Computed values

Within rev-vdW-DF2, BF* dissociation to B* and F* on the Rh(100) surface (remark: not checked against measurements) is found to have a ΔE of reaction with adsorbates at infinite separation of 0.97 eV.

the reaction Al(CH3CH(CH2)CH3)Cl2* → Al(CH3CH(CH2)CH3)Cl* + Cl* on Al/Cu-terminated η2-CuAl(001) (axes b < c < a) was studied in r²SCAN+rVV10//rev-vdW-DF2 (remark: this method puts whole depositions too far uphill), where its ΔE of reaction with adsorbates at infinite separation equals 0.42 eV.

CH₂CH* dissociation into CH₂* and CH* on Ir(100) was studied in optB88-vdW//rev-vdW-DF2 (remark: not checked against measurements), where its ΔE of reaction with adsorbates at infinite separation equals -0.43 eV.

Within RPBE//rev-vdW-DF2, the decomposition of chemisorbed or physisorbed CH₂C(CH)CH₂ to surface-bound CH₂C(C)CH₂ and H on Al/Ru-terminated RuAl(110) (remark: not checked against measurements) is found to have a ΔE of reaction with adsorbates at infinite separation of 0.00 eV.

the bond-breaking step CH₃OH* → CH₂OH* + hydrogen adatom on ruthenium (0001) with a preadsorbed CO density of 5.9 nm⁻² (A = 1.02 nm²) was studied in rev-vdW-DF2 (remark: not checked against measurements), where its ΔE of reaction with adsorbates at infinite separation equals -0.11 eV.

The reaction O-AlMeCl* + OH → O-AlMe(OH)* + Cl (ligand's substitution by a radical; following O-H* + AlMe2Cl → O-AlMeCl* + CH4; the grafted Al is bonded to one O and one OH of the surface) on α-cristobalite SiO2(101) with 4.9 single silanols per nm² (1.63 nm² cell) was studied in ωB97M-V//r²SCAN+rVV10 (remark: not checked against measurements), where its reaction energy ΔE, separated reactants → separated products equals -0.57 eV, its reaction energy from separated reactants to adsorbed products, before desorption equals -0.93 eV and its energy required to desorb the gaseous product equals 0.36 eV.